According to PET-OMAD-S (machine-learned potential), Mg$_{3}$MoP$_{4}$ (space group Pmn2$_{1}$, No. 31) (uniaxial [100] strain of -1%) has a lowest ω$_{opt}$(Γ) (< 0 if imaginary) of 47.35 cm^-1. At the MACE-MPA-0 (machine-learned potential) level, RhNiCuAl$_{3}$ (space group Amm2, No. 38) shows a lowest ω$_{opt}$(Γ) (< 0 if imaginary) of 106.5 cm^-1. According to MACE-MPA-0 (machine-learned potential), MgAu$_{3}$B (space group Pm-3m, No. 221) has a lowest ω$_{opt}$(Γ) (< 0 if imaginary) of -43.97 cm^-1. At the r2SCAN meta-GGA level, Ca4Zn (space group I4/mmm) (on the lattice of Sr4Zn) shows a lowest ω$_{opt}$(Γ) (< 0 if imaginary) of 47.47 cm^-1. According to rev-vdW-DF2, h-BN (space group P6$_{3}$/mmc, No. 194) (remark: doubtful: the differences between the cells may be largely numerical noise or rounding) has a lowest ω$_{opt}$(Γ) (< 0 if imaginary) of 87.07 cm^-1. At the DFT (PBEsol) level, CdGa$_{2}$Se$_{4}$ (space group P-42m, No. 111) shows a lowest ω$_{opt}$(Γ) (< 0 if imaginary) of 57.43 cm^-1. According to MACE-MPA-0 (machine-learned potential), Ni$_{3}$Pd (space group I4/mmm, No. 139) (lattice fixed to that of Pt$_{3}$Pd) has a lowest ω$_{opt}$(Γ) (< 0 if imaginary) of 37.61 cm^-1. According to r2SCAN meta-GGA, Ga$_{2}$Al$_{3}$P$_{5}$ (space group R3m, No. 160) (under an applied pressure of 2 GPa) has a lowest ω$_{opt}$(Γ) (< 0 if imaginary) of 68.10 cm^-1, a one-third of the trace of the high-frequency dielectric tensor of 8.051, an orientationally averaged refractive index in the long-wavelength limit of 2.837 and a signed birefringence (n$_{ε}$ − n$_{ω}$) of -0.017.